Calculated properties

With r²SCAN+rVV10, we obtain for Hf2GeAs3 (space group P-4m2) an electronic density of states near the Fermi level (within about 0.2 eV) of 0.294 states/eV per atom.
Calculations on Pd2Cd (space group P63/mmc) with PBEsol yield an electronic density of states near the Fermi level (within about 0.2 eV) of 0.347 states/eV per atom, a shear modulus (VRH average) of 30.17 GPa, a Young's modulus (Voigt–Reuss–Hill average) of 84.85 GPa, a C11 of 231.0 GPa, a C12 of 156.4 GPa and a C13 of 67.90 GPa.
Calculations on TiMoN2 (space group P4/mmm) with LDA+SOC yield an electronic density of states near the Fermi level (within about 0.2 eV) of 0.570 states/eV per atom.
Calculations on Rh5Co (space group Cmmm) with r2SCAN yield an electronic density of states near the Fermi level (within about 0.2 eV) of 1.077 states/eV per atom, an electron spin polarization in an energy window around E_F of 4.84 % and a maximum local spin moment of 2.182 μ_B.
With PBEsol, we obtain for CoNiPt2 (space group P-6m2) an electronic density of states near the Fermi level (within about 0.2 eV) of 1.264 states/eV per atom, an electron spin polarization in an energy window around E_F of -68.97 % and a maximum local spin moment of 1.948 μ_B.
With HSE06, we obtain for fcc Ag (biaxially strained by +1.5% in the (111) plane, cell otherwise fixed) an electronic density of states near the Fermi level (within about 0.2 eV) of 0.243 states/eV per atom, an average electron speed at the Fermi level of 15.95 10⁵ m/s, a strain energy of 3.859 meV atom⁻¹ and a ⟨σ_∥⟩ (tension positive) of 2.353 GPa.
Calculations on ScFeSb (space group P63mc) with AM05+SOC yield an electronic density of states near the Fermi level (within about 0.2 eV) of 0.947 states/eV per atom, a maximum local spin moment of 1.487 μ_B and a maximum absolute site-resolved orbital moment m_orb of 0.076 μ_B.
Calculations on Ti2Cr (space group I4/mmm) (under biaxial strain of -1.5% in the (001) plane) with LDA (VWN) yield an electronic density of states near the Fermi level (within about 0.2 eV) of 1.759 states/eV per atom and an average electron speed at the Fermi level of 2.381 10⁵ m/s.